Calculated properties

Task: estimate the DFT (r2SCAN) result for alpha-PtTi.
Answer: plasma frequency 4.05 eV, rms Fermi velocity 3.64 ×10⁵ m/s, resistivity times mean free path 12.5 ×10⁻¹⁶ Ω m², lowest plasma frequency 3.23 eV, highest plasma frequency 4.92 eV and resistivity times mean free path along best axis 8.57 ×10⁻¹⁶ Ω m²

Task: estimate the DFT (r2SCAN) result for AlAu<sub>2</sub>CaGa (P4/nmm, no. 129).
Answer: plasma frequency 5.35 eV, rms Fermi velocity 7.60 ×10⁵ m/s, resistivity times mean free path 13.5 ×10⁻¹⁶ Ω m², lowest plasma frequency 3.38 eV, highest plasma frequency 6.10 eV and resistivity times mean free path along best axis 10.3 ×10⁻¹⁶ Ω m²

Q: What does DFT (r2SCAN) give for AlCuZr<sub>2</sub> (Amm2, no. 38)?
A: The plasma frequency is 3.70 eV, the rms Fermi velocity is 3.12 ×10⁵ m/s, the resistivity times mean free path is 12.1 ×10⁻¹⁶ Ω m², the lowest plasma frequency is 2.59 eV, the highest plasma frequency is 4.68 eV and the resistivity times mean free path along best axis is 8.44 ×10⁻¹⁶ Ω m².

Task: estimate the DFT (r2SCAN) result for Au<sub>2</sub>In<sub>3</sub>IrY<sub>3</sub> (P-62m, no. 189).
Answer: plasma frequency 3.57 eV, rms Fermi velocity 4.33 ×10⁵ m/s, resistivity times mean free path 18.0 ×10⁻¹⁶ Ω m², lowest plasma frequency 2.70 eV, highest plasma frequency 4.87 eV and resistivity times mean free path along best axis 9.50 ×10⁻¹⁶ Ω m²

Q: What does r2SCAN+rVV10 give for LaSe<sub>2</sub>Sr (R-3m, no. 166)?
A: The plasma frequency is 3.71 eV, the rms Fermi velocity is 5.87 ×10⁵ m/s, the resistivity times mean free path is 21.9 ×10⁻¹⁶ Ω m², the lowest plasma frequency is 3.36 eV, the highest plasma frequency is 3.88 eV and the resistivity times mean free path along best axis is 20.5 ×10⁻¹⁶ Ω m².

Q: What does DFT (r2SCAN) give for IrTe<sub>2</sub>Y<sub>3</sub>Zr<sub>3</sub> (P-62m, no. 189)?
A: The plasma frequency is 2.78 eV, the rms Fermi velocity is 3.13 ×10⁵ m/s, the resistivity times mean free path is 20.4 ×10⁻¹⁶ Ω m², the lowest plasma frequency is 1.63 eV, the highest plasma frequency is 4.22 eV and the resistivity times mean free path along best axis is 8.99 ×10⁻¹⁶ Ω m².

Task: estimate the DFT (r2SCAN) result for AlNiPd<sub>6</sub> (Cmmm, no. 65).
Answer: plasma frequency 3.41 eV, rms Fermi velocity 3.45 ×10⁵ m/s, resistivity times mean free path 16.8 ×10⁻¹⁶ Ω m², lowest plasma frequency 2.72 eV, highest plasma frequency 3.74 eV and resistivity times mean free path along best axis 13.9 ×10⁻¹⁶ Ω m²

Q: What does DFT (r2SCAN) give for Mg<sub>4</sub>Pd<sub>2</sub>Zn<sub>3</sub> (P-3m1, no. 164)?
A: The plasma frequency is 7.08 eV, the rms Fermi velocity is 10.7 ×10⁵ m/s, the resistivity times mean free path is 10.8 ×10⁻¹⁶ Ω m², the lowest plasma frequency is 6.28 eV, the highest plasma frequency is 7.44 eV and the resistivity times mean free path along best axis is 9.95 ×10⁻¹⁶ Ω m².

Task: estimate the DFT (r2SCAN) result for Fe<sub>4</sub>TiY (F-43m, no. 216).
Answer: plasma frequency 3.11 eV, rms Fermi velocity 3.83 ×10⁵ m/s, resistivity times mean free path 23.4 ×10⁻¹⁶ Ω m² and spin polarisation of current 49 %

Task: estimate the DFT (r2SCAN) result for NiPd<sub>2</sub>Ti<sub>3</sub> (Cmmm, no. 65).
Answer: plasma frequency 4.39 eV, rms Fermi velocity 3.39 ×10⁵ m/s, resistivity times mean free path 9.31 ×10⁻¹⁶ Ω m², lowest plasma frequency 4.17 eV, highest plasma frequency 4.66 eV and resistivity times mean free path along best axis 8.41 ×10⁻¹⁶ Ω m²

Q: What does DFT (r2SCAN) give for Ba2MgPd4Ge3 (P-4m2)?
A: The plasma frequency is 4.00 eV, the rms Fermi velocity is 4.76 ×10⁵ m/s, the resistivity times mean free path is 15.6 ×10⁻¹⁶ Ω m², the lowest plasma frequency is 3.06 eV, the highest plasma frequency is 4.40 eV and the resistivity times mean free path along best axis is 12.9 ×10⁻¹⁶ Ω m².

Task: estimate the DFT (r2SCAN) result for In<sub>11</sub>La<sub>3</sub>Pd (P4/mmm, no. 123).
Answer: plasma frequency 4.49 eV, rms Fermi velocity 6.64 ×10⁵ m/s, resistivity times mean free path 17.6 ×10⁻¹⁶ Ω m², lowest plasma frequency 3.17 eV, highest plasma frequency 5.02 eV and resistivity times mean free path along best axis 14.4 ×10⁻¹⁶ Ω m²

Task: estimate the DFT (r2SCAN) result for C<sub>3</sub>Cr<sub>4</sub>Ga<sub>3</sub>Mn<sub>2</sub> (C2/c, no. 15).
Answer: plasma frequency 1.59 eV, rms Fermi velocity 1.88 ×10⁵ m/s, resistivity times mean free path 41.4 ×10⁻¹⁶ Ω m², lowest plasma frequency 0.67 eV, highest plasma frequency 1.92 eV and resistivity times mean free path along best axis 29.6 ×10⁻¹⁶ Ω m²

Q: What does DFT (r2SCAN) give for Gd<sub>2</sub>LiO<sub>6</sub>Rh (P2<sub>1</sub>/c, no. 14)?
A: The plasma frequency is 0.64 eV, the rms Fermi velocity is 1.01 ×10⁵ m/s, the resistivity times mean free path is 131 ×10⁻¹⁶ Ω m², the lowest plasma frequency is 0.44 eV, the highest plasma frequency is 0.77 eV and the resistivity times mean free path along best axis is 92.5 ×10⁻¹⁶ Ω m².

Task: estimate the DFT (r2SCAN) result for CaYIn (P63/mmc).
Answer: plasma frequency 1.70 eV, rms Fermi velocity 4.74 ×10⁵ m/s, resistivity times mean free path 84.5 ×10⁻¹⁶ Ω m², lowest plasma frequency 1.52 eV, highest plasma frequency 2.00 eV and resistivity times mean free path along best axis 67.3 ×10⁻¹⁶ Ω m²

Q: What does DFT (r2SCAN) give for TiV<sub>2</sub>W<sub>2</sub> (P2<sub>1</sub>/m, no. 11)?
A: The plasma frequency is 3.46 eV, the rms Fermi velocity is 2.55 ×10⁵ m/s, the resistivity times mean free path is 11.9 ×10⁻¹⁶ Ω m², the lowest plasma frequency is 3.30 eV, the highest plasma frequency is 3.68 eV and the resistivity times mean free path along best axis is 10.5 ×10⁻¹⁶ Ω m².